BaSr2CaPd (space group P4/mmm) by r2SCAN → plasma frequency 2.78 eV, rms Fermi velocity 4.51 ×10⁵ m/s, resistivity times mean free path 30.2 ×10⁻¹⁶ Ω m², lowest plasma frequency 2.68 eV, highest plasma frequency 2.98 eV, resistivity times mean free path along best axis 27.1 ×10⁻¹⁶ Ω m²
Sr6Sb2N (space group P2_1/c, no. 14) by r2SCAN+rVV10 → plasma frequency 2.04 eV, rms Fermi velocity 3.41 ×10⁵ m/s, resistivity times mean free path 43.1 ×10⁻¹⁶ Ω m², lowest plasma frequency 1.91 eV, highest plasma frequency 2.15 eV, resistivity times mean free path along best axis 38.8 ×10⁻¹⁶ Ω m²
Y2TaRuSi2 (space group P-4m2, no. 115) by r2SCAN → plasma frequency 2.79 eV, rms Fermi velocity 3.23 ×10⁵ m/s, resistivity times mean free path 21.9 ×10⁻¹⁶ Ω m², lowest plasma frequency 1.67 eV, highest plasma frequency 3.21 eV, resistivity times mean free path along best axis 17.1 ×10⁻¹⁶ Ω m²
YNiGa (space group Pnma, no. 62) by r2SCAN → plasma frequency 3.48 eV, rms Fermi velocity 3.73 ×10⁵ m/s, resistivity times mean free path 16.1 ×10⁻¹⁶ Ω m², lowest plasma frequency 2.88 eV, highest plasma frequency 3.96 eV, resistivity times mean free path along best axis 12.8 ×10⁻¹⁶ Ω m²
Y6SnP2Te3 (space group C2/m, no. 12) by r2SCAN+rVV10 → plasma frequency 3.26 eV, rms Fermi velocity 5.60 ×10⁵ m/s, resistivity times mean free path 27.4 ×10⁻¹⁶ Ω m², lowest plasma frequency 2.43 eV, highest plasma frequency 3.76 eV, resistivity times mean free path along best axis 20.8 ×10⁻¹⁶ Ω m²
Zr4InC2 (space group R-3m, no. 166) by r2SCAN → plasma frequency 3.59 eV, rms Fermi velocity 5.47 ×10⁵ m/s, resistivity times mean free path 21.3 ×10⁻¹⁶ Ω m², lowest plasma frequency 1.89 eV, highest plasma frequency 4.19 eV, resistivity times mean free path along best axis 15.8 ×10⁻¹⁶ Ω m²
Sr3Pt3Ga (space group C2/m, no. 12) by r2SCAN → plasma frequency 2.62 eV, rms Fermi velocity 4.18 ×10⁵ m/s, resistivity times mean free path 33.0 ×10⁻¹⁶ Ω m², lowest plasma frequency 2.14 eV, highest plasma frequency 2.89 eV, resistivity times mean free path along best axis 26.9 ×10⁻¹⁶ Ω m²
Sr2Au5Ge (space group I4mm, no. 107) by r2SCAN → plasma frequency 3.78 eV, rms Fermi velocity 7.38 ×10⁵ m/s, resistivity times mean free path 27.2 ×10⁻¹⁶ Ω m², lowest plasma frequency 2.60 eV, highest plasma frequency 4.25 eV, resistivity times mean free path along best axis 22.0 ×10⁻¹⁶ Ω m²
CaLa3 (space group R-3m) by r2SCAN → plasma frequency 2.51 eV, rms Fermi velocity 2.47 ×10⁵ m/s, resistivity times mean free path 21.2 ×10⁻¹⁶ Ω m², lowest plasma frequency 2.43 eV, highest plasma frequency 2.55 eV, resistivity times mean free path along best axis 20.0 ×10⁻¹⁶ Ω m²
La2Rh3Ga2 (space group Cmcm, no. 63) by r2SCAN → plasma frequency 2.74 eV, rms Fermi velocity 3.57 ×10⁵ m/s, resistivity times mean free path 24.7 ×10⁻¹⁶ Ω m², lowest plasma frequency 1.84 eV, highest plasma frequency 3.16 eV, resistivity times mean free path along best axis 19.5 ×10⁻¹⁶ Ω m²
ErFe4Ge2 (space group Pnnm) by r2SCAN → plasma frequency 3.11 eV, rms Fermi velocity 3.48 ×10⁵ m/s, resistivity times mean free path 20.0 ×10⁻¹⁶ Ω m², lowest plasma frequency 2.61 eV, highest plasma frequency 3.47 eV, resistivity times mean free path along best axis 18.5 ×10⁻¹⁶ Ω m²
Y2Ni2Ag (space group P4/mbm) by r2SCAN → plasma frequency 3.41 eV, rms Fermi velocity 3.44 ×10⁵ m/s, resistivity times mean free path 16.0 ×10⁻¹⁶ Ω m², lowest plasma frequency 3.36 eV, highest plasma frequency 3.51 eV, resistivity times mean free path along best axis 14.9 ×10⁻¹⁶ Ω m²
Fe2Ru4GaAl (space group P4/mmm, no. 123) by r2SCAN → plasma frequency 3.76 eV, rms Fermi velocity 3.28 ×10⁵ m/s, resistivity times mean free path 12.9 ×10⁻¹⁶ Ω m², lowest plasma frequency 3.52 eV, highest plasma frequency 3.87 eV, resistivity times mean free path along best axis 12.3 ×10⁻¹⁶ Ω m²
Ru5AlGe4 (space group P4/mmm) by r2SCAN → plasma frequency 5.79 eV, rms Fermi velocity 9.08 ×10⁵ m/s, resistivity times mean free path 13.7 ×10⁻¹⁶ Ω m², lowest plasma frequency 4.70 eV, highest plasma frequency 6.27 eV, resistivity times mean free path along best axis 11.9 ×10⁻¹⁶ Ω m²
Pd3ZnSb (space group P2_1/m, no. 11) by r2SCAN → plasma frequency 5.36 eV, rms Fermi velocity 6.92 ×10⁵ m/s, resistivity times mean free path 12.4 ×10⁻¹⁶ Ω m², lowest plasma frequency 4.15 eV, highest plasma frequency 6.42 eV, resistivity times mean free path along best axis 8.81 ×10⁻¹⁶ Ω m²
Ti6Pd5Zn (space group Cmmm, no. 65) by r2SCAN → plasma frequency 4.09 eV, rms Fermi velocity 3.47 ×10⁵ m/s, resistivity times mean free path 10.8 ×10⁻¹⁶ Ω m², lowest plasma frequency 3.68 eV, highest plasma frequency 4.58 eV, resistivity times mean free path along best axis 9.30 ×10⁻¹⁶ Ω m²